Calculated properties

r2SCAN+rVV10 predicts that initially bare Ir(100), after adsorbing 13.6 Cl per nm² (1.18 nm² cell) (remark: a rebuilt layer, which a real surface needn't reach) has a mean Bader charge on the unmodified surface, lifted Ir bonded to 6 added Cl of -0.06 e and a mean Bader charge on the modified surface, lifted Ir bonded to 6 added Cl of 1.05 e. r2SCAN+rVV10 predicts that a rearranged form of amorphous Ta2O5 with OH, after adsorbing 0.8 HCl per nm² (1.27 nm² cell) (remark: one patch of a glass that a learned potential made; the starting surface has a lower form) has a mean Bader charge before modification of surface Ta bonded to 1 Cl of the added atoms of 2.96 e, a mean QTAIM (Bader) atomic charge of surface Ta in the modified surface, 1 added Cl attached of 2.99 e, a mean Ta–O back-bond length before modification, for back bonds that stay intact, surface Ta bonded to 1 of the added Cl of 1.958 angstrom and a dbb(Ta–O), mean over intact back bonds, after modification, surface Ta bonded to 1 added Cl of 2.009 angstrom. r2SCAN+rVV10 predicts that diamond(111), with one H on each top C atom, after adsorbing 13.7 H per nm² (0.88 nm² surface cell) (remark: a rebuilt layer, which a real surface needn't reach) has a mean Bader charge before modification of surface C bonded to 1 H of the added atoms of 0.01 e, a mean QTAIM (Bader) atomic charge of surface C in the modified surface, 1 added H attached of 0.02 e, a ⟨d(C–C)⟩ of the intact back bonds before modification for surface C bonded to 1 of the added H atoms of 1.539 angstrom and a dbb(C–C), mean over intact back bonds, after modification, surface C bonded to 1 added H of 1.534 angstrom. r2SCAN+rVV10 predicts that HBr-covered GaAs(110) (4.4 HBr/nm², initially bare) (1.35 nm² surface cell) has a mean Bader charge before modification of surface Ga bonded to 1 Br of the added atoms of 0.68 e, a mean QTAIM (Bader) atomic charge of surface Ga in the modified surface, 1 added Br attached of 0.97 e, a mean Ga–As back-bond length before modification, for back bonds that stay intact, surface Ga bonded to 1 of the added Br of 2.416 angstrom and a dbb(Ga–As), mean over intact back bonds, after modification, surface Ga bonded to 1 added Br of 2.437 angstrom. r2SCAN+rVV10 gives hydroxylated α-Al2O3(1-102), with 4.1 terminal OH and 4.1 bridging OH per nm², after adsorbing 3.3 HF per nm² (1.22 nm² surface cell) (remark: the starting surface has a lower form) a mean Bader charge before modification of surface O bonded to 1 H of the added atoms of -1.40 e and a mean QTAIM (Bader) atomic charge of surface O in the modified surface, 1 added H attached of -1.33 e. r2SCAN+rVV10 gives initially unpassivated rhodium (100) surface with chlorine adsorbed to an areal density of 20.9 atoms/nm² (1.15 nm² surface cell) (remark: a rebuilt layer, which a real surface needn't reach; its electronic state is in doubt; r2SCAN+rVV10's magnetism here may be an artefact) a mean Bader charge on the unmodified surface, lifted Rh bonded to 6 added Cl of -0.04 e and a mean Bader charge on the modified surface, lifted Rh bonded to 6 added Cl of 0.97 e. r2SCAN+rVV10 predicts that clean adatom/rest-atom reconstructed Si(111)-(2×2) after uptake of 7.8 HBr/nm² (1.53 nm² surface cell) (remark: a rebuilt layer, which a real surface needn't reach) has a mean Bader charge before modification of surface Si bonded to 1 H of the added atoms of 0.09 e, a ⟨d(Si–Si)⟩ of the intact back bonds before modification for surface Si bonded to 1 of the added H atoms of 2.386 angstrom and a dbb(Si–Si), mean over intact back bonds, after modification, surface Si bonded to 1 added H of 2.348 angstrom. r2SCAN+rVV10 predicts that initially unpassivated 4H-SiC(11-20) with 14.9 nm⁻² adsorbed Cl (1.07 nm² surface cell) (remark: a rebuilt layer, which a real surface needn't reach) has a mean Bader charge before modification of surface Si bonded to 1 Cl of the added atoms of 2.85 e, a mean QTAIM (Bader) atomic charge of surface Si in the modified surface, 1 added Cl attached of 2.89 e, a mean Si–C back-bond length before modification, for back bonds that stay intact, surface Si bonded to 1 of the added Cl of 1.858 angstrom and a dbb(Si–C), mean over intact back bonds, after modification, surface Si bonded to 1 added Cl of 1.854 angstrom. r2SCAN+rVV10 predicts that initially unpassivated aluminum (100) surface with nitrogen adsorbed to an areal density of 18.9 atoms/nm² (1.27 nm² surface cell) (remark: a rebuilt layer, which a real surface needn't reach) has a mean Bader charge on the unmodified surface, lifted Al bonded to 4 added N of 0.00 e, a mean Bader charge on the modified surface, lifted Al bonded to 4 added N of 2.49 e, a mean Al–Al back-bond length before modification (intact bonds, lifted surface Al bonded to 4 added N) of 2.847 angstrom and a mean Al–Al back-bond length after modification (intact bonds, lifted surface Al bound to 4 added N) of 2.883 angstrom. r2SCAN+rVV10 gives initially bare anatase TiO2(001), after replacing 5.5 O per nm² by 2 Cl each (1.28 nm² cell) (remark: a rebuilt layer, which a real surface needn't reach; the starting surface has a lower form) a mean Bader charge on the unmodified surface, lifted Ti bonded to 3 added Cl of 2.29 e, a mean Bader charge on the modified surface, lifted Ti bonded to 3 added Cl of 2.13 e, a mean intact Ti–O back-bond length prior to modification for a raised surface Ti atom that binds 3 added Cl of 2.195 angstrom and a mean d(Ti–O) of intact back bonds after modification (lifted surface Ti bearing 3 added Cl) of 1.791 angstrom. r2SCAN+rVV10 gives TiO2-terminated tetragonal SrTiO3(001), initially clean, with 5.0 HF nm⁻² adsorbed (1.21 nm² surface cell) (remark: a rebuilt layer, which a real surface needn't reach) a mean Bader charge before modification of surface Sr bonded to 1 F of the added atoms of 1.62 e, a mean QTAIM (Bader) atomic charge of surface Sr in the modified surface, 1 added F attached of 1.63 e, a mean Sr–O back-bond length before modification, for back bonds that stay intact, surface Sr bonded to 1 of the added F of 2.691 angstrom and a dbb(Sr–O), mean over intact back bonds, after modification, surface Sr bonded to 1 added F of 2.708 angstrom. r2SCAN+rVV10 predicts that initially bare rutile GeO2(110), after replacing 3.7 O per nm² by S (1.07 nm² cell) (remark: a rebuilt layer, which a real surface needn't reach; sensitive to the slab's thickness) has a mean Bader charge on the unmodified surface, lifted Ge bonded to 2 added S of 2.55 e and a mean Bader charge on the modified surface, lifted Ge bonded to 2 added S of 1.47 e. r2SCAN+rVV10 gives initially unpassivated copper (100) surface with fluorine adsorbed to an areal density of 23.7 atoms/nm² (1.01 nm² surface cell) (remark: a rebuilt layer, which a real surface needn't reach) a mean Bader charge on the unmodified surface, lifted Cu bonded to 4 added F of -0.02 e, a mean Bader charge on the modified surface, lifted Cu bonded to 4 added F of 1.35 e, a mean Cu–Cu back-bond length before modification (intact bonds, lifted surface Cu bonded to 4 added F) of 2.517 angstrom and a mean Cu–Cu back-bond length after modification (intact bonds, lifted surface Cu bound to 4 added F) of 3.021 angstrom. r2SCAN+rVV10 predicts that GaN(10-10) with one F on each top Ga and one H on each top N, after 2.0 N per nm² are each replaced by 3 F (0.99 nm² surface cell) (remark: a rebuilt layer, which a real surface needn't reach) has a mean Bader charge before modification of surface Ga bonded to 1 F of the added atoms of 1.71 e, a mean QTAIM (Bader) atomic charge of surface Ga in the modified surface, 1 added F attached of 1.79 e, a mean Ga–N back-bond length before modification, for back bonds that stay intact, surface Ga bonded to 1 of the added F of 1.942 angstrom and a dbb(Ga–N), mean over intact back bonds, after modification, surface Ga bonded to 1 added F of 1.908 angstrom. r2SCAN+rVV10 gives initially bare Si-Co-Si-trilayer-terminated CoSi2(111) after adsorption of 24.6 O per nm² (1.10 nm² surface cell) (remark: a rebuilt layer, which a real surface needn't reach; the slab may be too thin) a mean Bader charge before modification of surface Co bonded to 1 O of the added atoms of -1.02 e, a mean QTAIM (Bader) atomic charge of surface Co in the modified surface, 1 added O attached of -0.32 e, a mean Co–Si back-bond length before modification, for back bonds that stay intact, surface Co bonded to 1 of the added O of 2.283 angstrom and a dbb(Co–Si), mean over intact back bonds, after modification, surface Co bonded to 1 added O of 2.274 angstrom.